Crystal, Symmetry, Case, expt., Method, Remark, Result
carbon dioxide-III, Cmce, at 6 GPa, -, LDA, -, theoretical smallest valence-to-conduction band gap at the same k-point 7.261 eV
Sb4MnSe8, R-3m, "+2.4% biaxial strain in the (0001) plane, other dimensions held", -, HSE06, "doubtful: the run may have ended in a false, metastable or unconverged electronic or spin state", maximum spin magnetic moment on a single atom 4.347 μ_B
strontia (SrO), P63/mmc, -2% biaxial strain in the (11-20) plane, "unstrained SrO (NaCl structure, Fm-3m): smallest direct gap 5.79 eV (2 K, at X)", TASK, -, theoretical smallest valence-to-conduction band gap at the same k-point 4.877 eV
CsNaOsO4, I-4, +1% uniaxial strain along [001], -, HSE06, -, avg. transverse strain εT -0.339 %
Li7TaO6, R3, -, -, SCAN, -, onset of the high-absorption region (α ≥ 10/μm) 5.285 eV; spectral reflectance at 589 nm 9.542 %; real refractive index (589 nm) 1.894; extinction coefficient k at 589 nm 0.000; real refractive index (193 nm) 1.874; extinction coefficient k at 193 nm 1.178
ZrNbO4, R-3m, -, -, r2SCAN, doubtful, mean nearest-neighbor separation 2.161 Å; c lattice constant 17.40 Å
SrPbCl6, R-3, -, -, optPBE-vdW, -, enthalpy of formation -1.5 eV atom⁻¹
LaAg4In, Cmmm, -, -, PBEsol, -, average DOS within approximately ±0.2 eV of the Fermi level 0.488 states/eV per atom